Calculations on NEt3 adsorbed on W(110), with half a layer of O in threefold hollows (2×1) (coverage 0.88 × 10¹⁴ cm⁻², molecular state) with r²SCAN+rVV10 yield a shortest H-W bond length between adsorbate and surface of 2.24 Å, a largest adsorption-induced change in C-H bond length of 0.061 Å and a largest adsorption-induced change in C-N bond length of -0.040 Å.